Compound	Case	Method	Result
[Zn(C4H5NO4)(H2O)3](aq)	octahedral, singlet, ligand bound by 1 amine N and 2 carboxyl O; ligand, in any protonation state: iminodiacetate	B3LYP-D4/C-PCM with no outer waters	shortest Zn–ligand bond distance among the carboxyl O donors 2.074 Å; maximum Zn–O(carboxyl) bond distance 2.079 Å; Zn–N_amine bond distance 2.158 Å; shortest bond distance between zinc and an aqua ligand 2.142 Å; d_max(Zn–OH2) 2.188 Å
[Zn(C2O4)(OH)(H2O)2]− in water	distorted trigonal bipyramidal, singlet, ligand bound by 2 carboxyl O; ligand, in any protonation state: oxalate	B3LYP-D4/C-PCM with no outer waters	shortest Zn–ligand bond distance among the carboxyl O donors 2.038 Å; maximum Zn–O(carboxyl) bond distance 2.110 Å; zinc–hydroxide bond length 1.918 Å; shortest bond distance between zinc and an aqua ligand 2.128 Å; d_max(Zn–OH2) 2.202 Å
[Zn(C6H5O7)(OH)(H2O)]²⁻ anion in water	distorted trigonal bipyramidal, singlet, ligand bound by 1 alcohol OH and 2 carboxyl O, protonated at coordinated alcohol O; ligand, in any protonation state: citrate	B3LYP-D4/C-PCM with no outer waters	shortest Zn–ligand bond distance among the carboxyl O donors 2.027 Å; maximum Zn–O(carboxyl) bond distance 2.044 Å; bond length from Zn to the ligand's alcohol OH 2.188 Å; zinc–hydroxide bond length 1.913 Å; zinc–water bond length 2.198 Å